First-principles data

a learned potential, which relaxed it where DFT didn't gives Y2Ru2In (P4/mbm) a volume after relaxation with a machine-learning potential only of 20.92 A^3/atom, a formation energy E$_f$ from a purely MLIP-based relaxation of -0.375 eV per atom and an E$_{hull}$ (ML potential only, no DFT relaxation) of 64 meV/atom.

a learned potential, which relaxed it where DFT didn't predicts that tetragonal PbTlNa$_2$ (I$\bar{4}$2m) has a volume after relaxation with a machine-learning potential only of 28.98 A^3/atom, a formation energy E$_f$ from a purely MLIP-based relaxation of -0.073 eV per atom and an E$_{hull}$ (ML potential only, no DFT relaxation) of 119 meV/atom.